First-principles data

According to r2SCAN with HSE06 band edges, Y on Ba's site in Ba3W2O9 (R-3c) (remark: further charges may be stable) has an E_CBM - E(+1/-1) of 0.97 eV.
At the r2SCAN+rVV10 level, tetragonal Ba8PdBi5 (I-4, No. 82) shows a DOS at the Fermi level (SOC included) of 0.53 per eV per atom.
At the r2SCAN meta-GGA level, trigonal Sr3Al2ZrO9 (P-3m1, No. 164) shows a Curie point temperature of 169 K.
According to DD-RSH-CAM, a titanium substitutional on aluminum in orthorhombic Ba3Al2F12 (Pnnm, No. 58) has an E_CBM - E(0/-1) of 3.41 eV.
At the r2SCAN meta-GGA level, orthorhombic Pd2Ag2Au7 (Immm, No. 71) shows an Ag quadrupolar asymmetry parameter ηQ of 0.08.
At the r2SCAN meta-GGA level, rhombohedral Ni2RuIrAl4 (R-3m, No. 166) shows a Vzz(Ir) of 2.76 ×10²¹ V/m², an Ir quadrupolar asymmetry parameter ηQ of 0.00, a magnitude of CQ(Ir) of 54.5 MHz and a highest-frequency Ir NQR line of 27.3 MHz.
According to HSE06 hybrid DFT, monoclinic Na2CoMn2S6 (C2/m, No. 12) has a theoretical band gap of 0.20 eV.
At the r2SCAN with HSE06 band edges level, a cobalt substitutional on tungsten in rhombohedral La6WO12 (R-3, No. 148) shows an E(+1/0) - E_VBM of 1.23 eV, a donor ionization energy (+1/0) of 3.34 eV, an acceptor ionization energy (0/-1) of 1.24 eV and an E_CBM - E(0/-1) of 3.33 eV.
According to r2SCAN+rVV10, cubic zinc aluminate (111) on layered lithium niobite (0001) has a work of separation (WoS) of 2.80 J/m2 and an interfacial dipole energy of 4.08 eV.
According to r2SCAN with spin–orbit coupling, free holes in orthorhombic Bi4Se3S3 (Pmc21, No. 26) (remark: The undoped crystal's own electrons and holes change the coefficient by 10 μV/K or more up to 10¹⁹ per cm³ at 900 K, and the second set's often at heavier doping and lower temperature too. Those values hang on the gap, and on giving electrons and holes the same relaxation time. r2SCAN usually makes a gap too narrow. HSE06 gives these bands a gap of 1.11 eV) has an absolute Seebeck coefficient S(T = 900 K) at doping level N = 1e+18 cm⁻³ of 104 μV K⁻¹.
At the r2SCAN+rVV10 level, monoclinic AuNpI6 (C2/m, No. 12) shows an energy above the convex hull of 71 meV atom⁻¹.
At the r2SCAN with spin–orbit coupling level, tetragonal LaFeNiAs2 (I-4m2, No. 119) shows a m_orb(Fe) for M ∥ [1 −1 0] of 0.068 μ_B.
At the r2SCAN meta-GGA level, orthorhombic Ti2RhPt5 (Pbam, No. 55) shows a Rh quadrupolar asymmetry parameter ηQ of 0.18.
At the r2SCAN meta-GGA level, tetragonal Sc5Co2Sn (I4/mcm, No. 140) shows a mean Bader charge on scandium atoms of 1.38 e, a mean Bader charge on cobalt atoms of -2.17 e and a mean Bader charge on tin atoms of -2.55 e.
According to r2SCAN with spin–orbit coupling, hexagonal RbYTe2 (P63/mmc, No. 194) has an a-axis Seebeck coefficient αa (undoped, T = 600 K) of 171 μV K⁻¹.
At the HSE06 hybrid DFT level, triclinic Mn(SO4)2 (manganese(IV) sulfate) (P-1, No. 2) shows a theoretical minimum direct band gap of 2.72 eV.
According to GW (G₀W₀@r2SCAN), monoclinic Cu2HgSiTeS3 (Cm, No. 8) has a theoretical band gap of 1.19 eV.
At the r2SCAN with spin–orbit coupling level, electron carriers in orthorhombic IrGa2 (Cmcm, No. 63) (remark: The undoped crystal's own electrons and holes change the coefficient by 10 μV/K or more up to 10²¹ per cm³ at 300 K, up to 10²¹ at 600 K and up to 10²¹ at 900 K, and the second set's often at heavier doping and lower temperature too. Those values, of which some even have their sign reversed, hang on the overlap, and on giving electrons and holes the same relaxation time. HSE06 gives these bands no gap) shows an absolute Seebeck coefficient S(T = 900 K) at doping level N = 1e+18 cm⁻³ of 3 μV K⁻¹, an absolute Seebeck coefficient S(T = 900 K) at doping level N = 1e+19 cm⁻³ of 3 μV K⁻¹ and an absolute Seebeck coefficient S(T = 900 K) at doping level N = 1e+21 cm⁻³ of 7 μV K⁻¹.
According to r2SCAN meta-GGA, a neutral Nb vacancy in NiNb3S6 (P6322) (site 2a at 0 0 0, Nb-rich) (remark: ends as Ni on Nb's site, 4.5 Å from a vacancy of Ni) has a formation energy of 4.38 eV.
At the r2SCAN+rVV10 level, rhombohedral BiAuS2 (R-3m, No. 166) shows a magnitude of CQ(Au) of 638 MHz and a highest-frequency Au NQR line of 319 MHz.
According to r2SCAN with HSE06 band edges, interstitial O in Al2SiO5 (Pnnm) has an E(+2/+1) - E_VBM of 0.27 eV.
At the HSE06 with spin–orbit coupling level, trigonal Cd5TeSe4 (P3m1, No. 156) shows an undoped c-axis Seebeck coefficient at 300 K of -1092 μV K⁻¹, an undoped c-axis Seebeck coefficient at 600 K of -598 μV K⁻¹ and an undoped c-axis Seebeck coefficient at 900 K of -430 μV K⁻¹.
At the r2SCAN with spin–orbit coupling level, orthorhombic FeCoGaAl (Pmmm, No. 47) shows an orbital moment of Ga for c-axis magnetisation of -0.003 μ_B.
At the r2SCAN+rVV10 level, cubic carbon(100) on rock-salt nickel oxide (100) shows an interfacial dipole energy of 1.04 eV.